formula; system; method; remark; reaction energy of the conversion [eV]
clean Sc2O3(111) surface of the bixbyite phase; reaction Sc* + TiCl4(g) → [1 Ti in Sc's place, with 1 Cl adsorbed]* + ScCl3(g) at a top Sc atom (originally bonded to 5 O), 1.67 nm² slab cell; rev-vdW-DF2//r2SCAN+rVV10; not checked against measurements; -0.70
bare MgO(100); reaction Mg* + BBr3(g) → [1 B in Mg's place, with 1 Br adsorbed]* + MgBr2(g) at a top Mg atom (originally bonded to 5 O), 1.41 nm² cell; ωB97M-V//r2SCAN+rVV10; not checked against measurements; -0.04
a-HfO2 surface, no adsorbates; reaction Hf* + TiF4(g) → [1 Ti in Hf's place]* + HfF4(g) at a top Hf atom (originally bonded to 5 O), 1.19 nm² slab cell; ωB97M-V//r2SCAN+rVV10; "not checked against measurements; one patch of a glass that a learned potential made"; 0.67
bare rutile TiO2(110); reaction Ti* + TaCl5(g) → [1 Ta in Ti's place, with 1 Cl adsorbed]* + TiCl4(g) at a top Ti atom (originally bonded to 5 O), 1.15 nm² cell; rev-vdW-DF2//r2SCAN+rVV10; "not checked against measurements; sensitive to the slab's thickness"; -0.92
bare wurtzite ZnO(10-10); reaction Zn* + SiBr4(g) → [1 Si in Zn's place, with 2 Br adsorbed]* + ZnBr2(g) at a top Zn atom (originally bonded to 3 O), 1.34 nm² cell; HSE06-D3(BJ)//r2SCAN+rVV10; not checked against measurements; -3.94
clean (-111)-oriented slab of monoclinic ZrO2; reaction Zr* + 2 BBr3(g) → [2 B in Zr's place, with 2 Br adsorbed]* + ZrBr4(g) at a top Zr atom (originally bonded to 6 O), 1.33 nm² slab cell; rev-vdW-DF2//r2SCAN+rVV10; not checked against measurements; -5.16
adsorbate-free β-Ga2O3(010); reaction Ga* + TaCl5(g) → [1 Ta in Ga's place, with 2 Cl adsorbed]* + GaCl3(g) at a top Ga atom (originally bonded to 3 O), 1.37 nm² slab cell; ωB97M-V//r2SCAN+rVV10; "not checked against measurements; the surface is metastable, as it has a lower form"; -4.63
clean Cr2O3(01-12); reaction Cr* + Al(CH3)3(g) → [1 Al in Cr's place]* + Cr(CH3)3(g) at a top Cr atom (originally bonded to 5 O), 1.32 nm² slab cell; RPBE//r2SCAN+rVV10; not checked against measurements; 0.24
bare rutile SnO2(110); reaction Sn* + 2 Al(CH3)3(g) → [2 Al in Sn's place, with 2 CH3 adsorbed]* + Sn(CH3)4(g) at a top Sn atom (originally bonded to 5 O), 1.29 nm² cell; ωB97M-V//r2SCAN+rVV10; "not checked against measurements; a state may be metastable; sensitive to the slab's thickness"; -8.05
a-Al2O3 surface, no adsorbates; reaction Al* + TiCl4(g) → [1 Ti in Al's place, with 1 Cl adsorbed]* + AlCl3(g) at a top Al atom (originally bonded to 3 O), 1.11 nm² slab cell; RPBE//r2SCAN+rVV10; "not checked against measurements; one patch of a glass that a learned potential made"; -0.50
amorphous SiO2 bearing 1.4 free OH groups per nm²; reaction Si* + TaCl5(g) → [1 Ta in Si's place, with 1 Cl adsorbed]* + SiCl4(g) at a top Si atom (originally bonded to 4 O), 1.45 nm² slab cell; HSE06-D3(BJ)//r2SCAN+rVV10; "not checked against measurements; one patch of a glass that a learned potential made; the site is in a strained three-membered ring; the surface is metastable, as it has a lower form"; -0.35
clean In2O3(111) surface of the bixbyite phase; reaction In* + Al(CH3)3(g) → [1 Al in In's place]* + In(CH3)3(g) at a top In atom (originally bonded to 5 O), 1.78 nm² slab cell; rev-vdW-DF2//r2SCAN+rVV10; not checked against measurements; -1.70